As-site vacancy near the interface of Al₂O₃ atop As-terminated In₀.₅Ga₀.₅As(001), 1.1 Å into the In0.5Ga0.5As from interface 1, the upper As-terminated (001) face of In0.5Ga0.5As against Al2O3, at a site bonded to 1 Al + 1 Ga + 1 In by HISS (remark: one site in one model; one charge is only metastable; a charge may be bound only by the small cell; the same calculation in HSE06 missed its lab check) -> (0/-1) charge transition level above the VBM of In₀.₅Ga₀.₅As 1.32 eV
In vacancy near the interface of pseudomorphic In₀.₅Ga₀.₅As on InP(001), in In₀.₅Ga₀.₅As, 5.1 Å from interface 1, bonded to 4 As atoms by HISS (remark: one site in one model; the defect moves or rebonds away from this site; not converged with the cell's size; the same calculation in HSE06 missed its lab check) -> (+3/+1) charge transition level above the VBM of In₀.₅Ga₀.₅As 0.23 eV, (+1/-2) charge transition level above the VBM of In₀.₅Ga₀.₅As 0.61 eV